Simulation summary

## Mo adatom on free-standing single-layer 1H-MoS₂ under 2% biaxial tensile strain, with one S vacancy in the top face and one in the bottom face as close as possible
rev-vdW-DF2 on r2SCAN+rVV10 geometries results
remark: not checked against measurements; leaving the opening costs more
ΔE‡ for passage through the sheet, relative to the landing site: 1.90 eV

## single Hf atom on free-standing monolayer 1H-WS₂ with one S of the top layer substituted by O
rev-vdW-DF2 on r2SCAN+rVV10 geometries results
remark: not checked against measurements
through-sheet diffusion barrier from above, starting at the landing site: 3.83 eV
through-sheet diffusion barrier from below, starting at the landing site: 2.32 eV

## one Bi atom on free-standing monolayer 1H-WSe2 with a vacancy of one W and all its six Se neighbours
r2SCAN+rVV10 results
remark: not checked against measurements; the empty opening is metastable; the atom falls into the opening, which then holds it; leaving the opening costs more
ΔE‡ for passage through the sheet, relative to the landing site: 0.00 eV

## one gallium atom on an unsupported 1T-phase PtSe₂ monolayer with one selenium vacancy on the upper side
RPBE on r2SCAN+rVV10 geometries results
remark: not checked against measurements; may not be converged; from below, a trap on the path costs more to leave; leaving the opening costs more
through-sheet diffusion barrier from above, starting at the landing site: 1.33 eV
through-sheet diffusion barrier from below, starting at the landing site: 0.51 eV

## one Au atom on suspended single-layer 1H-WSe₂ with a vacancy cluster of one W plus three nearest-neighbour Se atoms, cut from the top face
RPBE on r2SCAN+rVV10 geometries results
remark: not checked against measurements; leaving the opening costs more
through-sheet diffusion barrier from above, starting at the landing site: 0.22 eV
through-sheet diffusion barrier from below, starting at the landing site: 0.10 eV
energy barrier for passing through the monolayer from its lowest-energy site: 0.37 eV

## one Co atom on free-standing monolayer h-BN with a 21.8° tilt boundary of pentagons and heptagons, with B-B bonds
HSE06+rVV10 on r2SCAN+rVV10 geometries results
remark: not checked against measurements; assumes that the spin changes freely
through-sheet diffusion barrier from above, starting at the landing site: 2.24 eV
through-sheet diffusion barrier from below, starting at the landing site: 1.97 eV

## one K adatom on free-standing graphene with a V2(H)4 divacancy, i.e. one H bonded to each of the 4 rim atoms
r2SCAN+rVV10 results
remark: not checked against measurements
ΔE‡ for passage through the sheet, relative to the landing site: 4.70 eV

## single Cu atom on freestanding InSe monolayer with one Se vacancy in the top Se layer
r2SCAN+rVV10 results
remark: not checked against measurements; a trap on the path costs more to leave; from below, a trap on the path costs more to leave; leaving the opening costs more
through-sheet diffusion barrier from above, starting at the landing site: 0.78 eV
through-sheet diffusion barrier from below, starting at the landing site: 0.47 eV

## isolated Ir atom on suspended defect-free single-layer 2H-MoS₂, strained 4% biaxially in tension
HSE06+rVV10 on r2SCAN+rVV10 geometries results
remark: not checked against measurements; a trap on the path costs more to leave
ΔE‡ for passage through the sheet, relative to the landing site: 0.76 eV

## lone Cu atom on a substrate-free h-BN monolayer having a single vacancy at an B site
rev-vdW-DF2 on r2SCAN+rVV10 geometries results
remark: not checked against measurements; assumes that the spin changes freely; leaving the opening costs more
ΔE‡ for passage through the sheet, relative to the landing site: 0.51 eV

## one iron atom on an unsupported 1H-phase NbS₂ monolayer with one sulfur vacancy on the upper side
r2SCAN+rVV10 on rev-vdW-DF2 geometries results
remark: not checked against measurements; a trap on the path costs more to leave; assumes that the spin changes freely; noisy, as this method makes the sheet falsely magnetic
through-sheet diffusion barrier from above, starting at the landing site: 1.99 eV
through-sheet diffusion barrier from below, starting at the landing site: 2.31 eV

## one Sn atom on free-standing monolayer 1H-MoS2 with two neighbouring empty S columns
rev-vdW-DF2 on r2SCAN+rVV10 geometries results
remark: not checked against measurements
ΔE‡ for passage through the sheet, relative to the landing site: 2.60 eV